Compound & Symmetry & Case & Theory & Remark & Result \\
\hline
W(110) (clean surface) & - & reaction [S]* + AlCl3 → Cl* + [S]AlCl2* at a full inhibitor layer of butanethiol (bound by BuSH → C4H9* + S* + ½ H2; 2.7 per nm²), 1.48 nm² slab cell, gas phase at 10 Pa & transition-state theory on r²SCAN+rVV10 & not checked against measurements; an unconfirmed saddle; with estimated vibrations & base-10 logarithm of the Arrhenius A factor for reaction from the adsorbed precursor state in s⁻¹ at 250 °C 13.1; log10(k/s⁻¹) from the adsorbed state at 250 °C -3.1 \\
reaction Ti(N(CH3)2)4* → Ti(N(CH3)2)3* + N(CH3)2* on Si-terminated C54-TiSi2(111) precovered with 8.8 Si per nm² & - & in-plane cell area 1.82 nm² & rev-vdW-DF2 & this method missed its lab check on clean surfaces' barriers; the surface itself rearranges; the barrier may be far too high, as the path may not begin at the reactant's lowest pose; the search may have missed a lower arrangement of the layer; DFT didn't follow the whole path & reverse barrier height, Eb,rev, from products at infinite separation on the surface 1.50 eV \\
amorphous multicomponent oxide with In, Ga and Zn cations in a mole ratio of 1:1:2 & - & O atom (bonded to 1 In, 2 Ga and 1 Zn at 1.89 to 2.20 Å), quenched sample no. 4, free of defects & LAK on r²SCAN geometries & such values missed their lab check; a learned potential made the glass & ¹⁷O quadrupole coupling constant (C_Q) -2.29 MHz \\
baddeleyite-type hafnium dioxide & - & defect pair of lanthanum replacing hafnium and an oxygen vacancy, at the O site with 3 Hf neighbors (average distance 2.08 Å), spin moment 1 μB in the +2 charge state and 0 μB in the +1 charge state & HSE & such values missed their lab check & effective phonon energy at charge +2, +2/+1 configuration coordinate 24 meV; reorganization energy in charge state +1, from the optimized geometry of charge state +2 1.46 eV; Huang–Rhys factor in charge state +1, starting from the geometry of charge state +2 42; effective phonon energy at charge +1, +2/+1 configuration coordinate 31 meV; luminescence band width at 0 K for capture of an electron by the defect with charge +2 0.57 eV \\
SiClN(CH3)2* → N(CH3)2* + SiCl* on Si-terminated tetragonal MoSi2(112) & - & - & harmonic transition-state theory on optB88-vdW//rev-vdW-DF2 & the same calculation in rev-vdW-DF2 missed its lab check on barriers & log10 of the forward rate coefficient in s⁻¹ at 200 °C 11.0; log10 of the forward rate coefficient in s⁻¹ at 300 °C 11.3; log10 of the forward rate coefficient in s⁻¹ at 400 °C 11.6 \\
free-standing rutile (P42/mnm) SnO2(110) slab with 4 cation layers & - & 2 × (NH in place of O) per 43 Å² on each face, 2×1 supercell & r²SCAN+rVV10 & not checked against measurements; sensitive to the arrangement of H; the k-mesh can miss a band edge & bulk-referenced electron affinity (average of the two surfaces) 4.87 eV \\
oxygen-deficient m-Hf0.5Zr0.5O2, S.G. P21/c, 1.56% of the oxygen sublattice vacant without charge compensation & - & Hf16Zr16O63 SQS supercell, one configuration, matched to the polar phase's (111) plane at +2% biaxial strain, own lowest-energy orientation & r²SCAN+rVV10 & - & volume per cation 33.46 Å³; average in-plane normal stress, (σ1 + σ2)/2, tension positive -2.0 GPa \\
CH4* → CH3* + H* on Ru(0001) & - & - & harmonic transition-state theory on r²SCAN+rVV10//rev-vdW-DF2 & the same calculation in rev-vdW-DF2 missed its lab check on barriers & log10 of the forward rate coefficient in s⁻¹ at 200 °C 6.1; log10 of the forward rate coefficient in s⁻¹ at 300 °C 6.9; log10 of the forward rate coefficient in s⁻¹ at 400 °C 7.6; log10 of the reverse rate coefficient in s⁻¹ per surface site at 300 °C, for unit coverages of the reacting species 3.1; log10 of the reaction probability per gas-surface collision at 300 °C -4.0 \\
perovskite-type SrTiO3 in which lanthanum replaces 1 of the strontium atoms and aluminum replaces 1 of the titanium atoms in 4 formula units & - & (001) epilayer commensurately strained on SrVO3, most stable atomic arrangement identified, sp. gr. P2 & r²SCAN+rVV10 & not checked against measurements; for one orientation of the dopants & elastic strain energy relative to the stress-free state 9.6 meV per formula unit; average biaxial stress (+ tensile, − compressive) -3.1 GPa; biaxial epitaxial strain η (negative = compressive, positive = tensile) -1.21 % \\
the second transition state in the aqueous cleavage of the Sn-N bond of Sn(OH)3-NHSn(OH)3 (a cluster model of the oxidised surface of a nitride of Sn) by HF2⁻ & - & 3 further explicit waters, etchant at 1 mol/L, a path on which the metal first binds the new group; at this point: Sn-F forms and H transfer & B3LYP-D4/C-PCM & - & distance between the central Sn and the leaving N 2.205 angstrom; magnitude of the imaginary frequency ν‡ 63 1/cm; incipient Sn–F bond length 3.101 angstrom; angle between the forming bond and the leaving-group bond 92 degrees \\
elemental silicon-I & - & defect pair of indium on a lattice site and hydrogen in an interstitial position, charge 0, C1 but nearly Cs symmetry, local vibrational mode: the highest of 2, mainly a stretch of Si-H & r²SCAN & rough, as the stretch pulls hard on its neighbours & deuterium isotopic shift Δν in the harmonic approximation (D substituted for the defect H) -647.6 1/cm; harmonic H/D frequency ratio with the defect's H replaced by D 1.400 \\
gas-phase dissociative electron attachment e⁻ + GaMe(NiPr2) → Ga(NiPr2) + CH3⁻ & - & - & r²SCAN-D4//ωB97X-D3(BJ) & not checked against measurements & thermochemical threshold Eth(0 K) 1.14 eV \\
gas-phase ion-pair dissociation e⁻ + Si(SiCl3)Cl2 → Si(SiCl3)Cl⁺ + Cl⁻ + e⁻ & - & - & CCSD(T)//ωB97X-D3(BJ) & not checked against measurements & thermochemical threshold Eth(0 K) 8.40 eV \\
amorphous In-Ga-Zn oxide (In:Ga:Zn = 3:1:2) & - & Zn atom (bonded to 4 O; to 5 O without the defect; 3.61 Å from the defect) at an O vacancy holding one H (charge -1; as H on metal; the missing O was bonded to 2 In, 1 Ga and 1 Zn; nearest metals Zn at 1.9 Å, Ga at 2.0 Å, In at 2.1 Å, In at 2.4 Å and Ga at 3.4 Å) & HSE06 on r²SCAN geometries & such values missed their lab check; a learned potential made the glass; it may ionize in a larger cell; metals trap two of the electrons, and in HSE06 such forms are almost never as stable as charge +1 & C_Q(⁶⁷Zn) 19.1 MHz \\
gas-phase dissociative ionization e⁻ + n-C3F7I → CF3CF2CFI + F⁺ + 2 e⁻ & - & parent molecule: heptafluoro-1-iodopropane & ωB97M-V//ωB97X-D3(BJ) & - & thermochemical threshold Eth(0 K) 22.27 eV \\
AuAl2 (purple gold) & Fm-3m, cubic & migration of a lattice Al atom into a neighboring V_Al site, 3.01 Å hop along (0, 0, 0.5) in fractional coordinates & PBEsol + a wind-force scattering model & the same calculation in r2SCAN missed its lab check & electromigration wind-force coefficient K, Z*_wind × ρ, with j parallel to the jump vector (negative = force in the direction of electron flow) -65 μΩ cm \\
amorphous InGaZnO4 of low density (5.53 g/cm³) & - & Ga atom (bonded to 4 O at 1.80 to 1.93 Å), defect-free, quenched sample 6 & HSE06 on r²SCAN geometries & such values missed their lab check; a learned potential made the glass & ⁷¹Ga NMR quadrupolar coupling parameter C_Q 24.1 MHz \\
CH2C(CH2)NCHC on δ-Ni2Si(100), Ni-terminated, in the b < a < c axis setting & - & - & rev-vdW-DF2 & the surface itself rearranges & minimum adsorbate–surface C–Si distance 1.88 angstrom; minimum adsorbate–surface C–Ni distance 1.96 angstrom; minimum adsorbate–surface N–Si distance 1.89 angstrom; max. C-C bond length (adsorbate) 1.48 angstrom; maximum C-N bond length within the adsorbate 1.44 angstrom \\
amorphous multicomponent oxide with In, Ga and Zn cations in a mole ratio of 1:2:1 & - & O atom (of a hydroxyl; neighbours Ga at 1.95 Å (which has 3 O), In at 2.14 Å (6 O); H at 1.008 Å; 1.01 Å from the defect) at interstitial H (charge -1; as a hydroxyl; nearest metals Ga at 2.4 Å, In at 2.5 Å, Ga at 2.8 Å, Ga at 2.9 Å and In at 3.0 Å) & r²SCAN & not checked against measurements; a learned potential made the glass; it may ionize in a larger cell; metals trap two of the electrons, and in HSE06 such forms are almost never as stable as charge +1; includes a lasting rearrangement of the glass; without the cell's charged background, about 0.2 eV higher per unit of positive charge; with the core hole its sign may differ & O 1s binding energy shift without final-state effects, relative to the O average in the defect-free film 0.41 eV; ΔEB(O 1s, initial state) with respect to the same site in the defect-free cell 1.05 eV \\
fluorinated α-Al2O3 (0001) surface with an F coverage of 15.3 nm⁻² & - & ligand transfer F* + BCl3 → Cl* + BFCl2, which hands Cl to a top Al atom (originally bonded to 3 O and 3 F; already with 2 Cl in place of as many F), surface area of 1.37 nm² per cell & rev-vdW-DF2//r²SCAN+rVV10 & r2SCAN+rVV10 missed its lab check on barriers; a lower path may exist; a surface atom is also pulled from its site; this method's largest rise lies between other states & intrinsic activation energy (relative to the adsorbed reactant) 1.60 eV; TS energy relative to separated reactants 1.31 eV; ETS − E_products(ads) 0.49 eV; largest cumulative energy rise from any state to a later one on the reaction and desorption pathway 1.76 eV \\
step in which adsorbed BH3 and adsorbed I react to give adsorbed BH2 and adsorbed HI on Mo(110) & - & - & RPBE//rev-vdW-DF2 & not checked against measurements & ΔE of reaction with adsorbates at infinite separation 2.17 eV \\
wet-etch step in which HF in water breaks the Si-C bond of the SiC or SiCO model cluster Si(OH)3-CH2SiH3 & - & 1 further explicit water, etchant at 1 mol/L, dissociative path & ωB97M-V/SMD//B3LYP-D4 & this method missed its lab check & Eel(reactant complex) − Eel(separated reactants) -26.2 kJ/mol; electronic energy of the first transition state relative to the separated reactants (Si-C breaks and 2 H transfers) 116.1 kJ/mol; electronic energy of the intermediate relative to the separated reactants (with the bond broken and nothing in its place) 84.2 kJ/mol; electronic energy of the second transition state relative to the separated reactants (Si-F forms and 2 H transfers) 107.1 kJ/mol; electronic energy of the post-reaction complex with respect to the separated reactants -124.8 kJ/mol \\
N_O defect in a-Ga-Zn-O (Ga/Zn = 5/1) & - & 3-fold O site, pre-defect bonds to Ga of 1.85/1.85/1.89 Å & r²SCAN & a learned potential made the glass; not checked against measurements, and a related check on crystals missed; the RPA puts such levels lower in energy; one site in one model & (1+/1-) defect level below the bottom of the conduction band 1.03 eV \\
cobalt impurity at the CSL Σ9 (114)[1-10] symmetric tilt boundary in fcc rhodium & - & most stable site, solute coverage of 1 atom per 1.23 nm² & r²SCAN & - & shortest Co-Rh distance from the solute 2.55 angstrom; q_Bader of the Co solute 0.47 e; local magnetic moment of the Co solute from Hirshfeld analysis 2.17 μB; volume of the Voronoi polyhedron around the Co solute 13.3 Å³ \\